{"compound": "amorphous multicomponent oxide with In, Ga and Zn cations in a mole ratio of 2:3:1", "system": "Ga atom (bonded to 4 O; 3.81 Å from the defect) at an O vacancy holding one H (charge -1; as H on metal; the missing O was bonded to 1 In, 2 Ga and 1 Zn; nearest metals In at 1.6 Å, Ga at 2.0 Å, Ga at 2.1 Å, Zn at 2.7 Å and Ga at 3.5 Å)", "method": "HSE06 on r2SCAN geometries", "remark": "such values missed their lab check; a learned potential made the glass; it may ionize in a larger cell; metals trap two of the electrons, and in HSE06 such forms are almost never as stable as charge +1", "C_Q(⁷¹Ga) [MHz]": -16.0}
{"compound": "amorphous multicomponent oxide with In, Ga and Zn cations in a mole ratio of 3:1:1", "system": "Ga atom (bonded to 4 O; 3.29 Å from the defect) at an O vacancy (charge +2; the missing O was bonded to 2 In and 1 Ga; nearest metals Ga at 1.7 Å, In at 2.1 Å, In at 2.3 Å, In at 3.2 Å and Ga at 3.3 Å)", "method": "HSE06 on r2SCAN geometries", "remark": "such values missed their lab check; a learned potential made the glass", "C_Q(⁷¹Ga) [MHz]": -26.0}
{"compound": "amorphous Ga2O3", "system": "Ga atom (bonded to 5 O and 1 H; to 4 O without the defect; 1.80 Å from the defect) at interstitial H (charge -1; as H on metal; nearest metals Ga at 1.7 Å, Ga at 1.8 Å, Ga at 2.6 Å, Ga at 2.9 Å and Ga at 3.2 Å)", "method": "HSE06 on r2SCAN geometries", "remark": "such values missed their lab check; a learned potential made the glass; usually not the lowest form at this charge", "C_Q(⁷¹Ga) [MHz]": -11.7}
{"compound": "amorphous oxide of In and Ga in the atomic ratio 1:5", "system": "Ga atom (bonded to 4 O at 1.82 to 1.90 Å) (the 2nd highest in coupling of 3 such), non-defective cell, melt-quench realization 8", "method": "DFT (r2SCAN)", "remark": "such values missed their lab check; a learned potential made the glass", "C_Q(⁷¹Ga) [MHz]": 19.9, "η (EFG)": 0.39}
{"compound": "amorphous oxide of Ga and Zn in the atomic ratio 2:1", "system": "Ga atom (bonded to 4 O; 3.53 Å from the defect) at interstitial H (charge +1; as a hydroxyl; nearest metals Ga at 2.3 Å, Zn at 2.4 Å, Ga at 2.5 Å, Ga at 2.5 Å and Zn at 2.6 Å)", "method": "HSE06 on r2SCAN geometries", "remark": "such values missed their lab check; a learned potential made the glass", "C_Q(⁷¹Ga) [MHz]": 12.5}
{"compound": "amorphous oxide of Ga and Zn in the atomic ratio 5:1", "system": "Ga atom (bonded to 5 O; 3.15 Å from the defect) at an O vacancy holding two H (charge +2; as one H on metal and a hydroxyl; the missing O was bonded to 3 Ga; nearest metals Ga at 1.6 Å, Ga at 2.6 Å, Ga at 3.0 Å, Ga at 3.3 Å and Ga at 3.3 Å)", "method": "HSE06 on r2SCAN geometries", "remark": "such values missed their lab check; a learned potential made the glass; the sign means little, as η is near 1", "C_Q(⁷¹Ga) [MHz]": 9.5}
{"compound": "amorphous multicomponent oxide with In, Ga and Zn cations in a mole ratio of 3:2:1", "system": "Ga atom (bonded to 4 O; 3.04 Å from the defect) at an O vacancy holding one H (charge +1; as H on metal; the missing O was bonded to 1 In and 2 Ga; nearest metals Ga at 1.7 Å, Ga at 2.1 Å, In at 2.5 Å, Ga at 3.0 Å and Zn at 3.6 Å)", "method": "LAK on r2SCAN geometries", "remark": "such values missed their lab check; a learned potential made the glass", "C_Q(⁷¹Ga) [MHz]": 9.7}
{"compound": "amorphous multicomponent oxide with In, Ga and Zn cations in a mole ratio of 1:4:1", "system": "Ga atom (bonded to 4 O; 3.38 Å from the defect) at interstitial H (charge -1; as a hydroxyl; nearest metals Ga at 2.4 Å, In at 2.7 Å, Ga at 3.0 Å, Ga at 3.3 Å and Ga at 3.4 Å)", "method": "HSE06 on r2SCAN geometries", "remark": "such values missed their lab check; a learned potential made the glass; metals trap two of the electrons, and in HSE06 such forms are almost never as stable as charge +1; includes a lasting rearrangement of the glass", "C_Q(⁷¹Ga) [MHz]": 32.4}
{"compound": "amorphous In-Ga oxide (In:Ga = 1:2)", "system": "Ga atom (bonded to 4 O at 1.79 to 1.91 Å), defect-free, quenched sample 3", "method": "HSE06 on r2SCAN geometries", "remark": "such values missed their lab check; a learned potential made the glass", "C_Q(⁷¹Ga) [MHz]": -18.9}
{"compound": "amorphous multicomponent oxide with In, Ga and Zn cations in a mole ratio of 1:2:1", "system": "Ga atom (bonded to 4 O; 3.33 Å from the defect) at an O vacancy holding one H (charge -1; as H on metal; the missing O was bonded to 1 In and 2 Ga; nearest metals Ga at 1.9 Å, In at 2.0 Å, Ga at 2.5 Å, Zn at 2.7 Å and In at 3.1 Å)", "method": "DFT (r2SCAN)", "remark": "such values missed their lab check; a learned potential made the glass; metals trap two of the electrons, and in HSE06 such forms are almost never as stable as charge +1; includes a lasting rearrangement of the glass", "C_Q(⁷¹Ga) [MHz]": 18.4, "η (EFG)": 0.66}
{"compound": "amorphous oxide of Ga and Zn in the atomic ratio 1:1", "system": "Ga atom (bonded to 4 O; 3.82 Å from the defect) at interstitial H (charge +1; as a hydroxyl; nearest metals Ga at 2.4 Å, Ga at 2.4 Å, Zn at 2.5 Å, Zn at 2.6 Å and Zn at 2.9 Å)", "method": "HSE06 on r2SCAN geometries", "remark": "such values missed their lab check; a learned potential made the glass", "C_Q(⁷¹Ga) [MHz]": 23.4}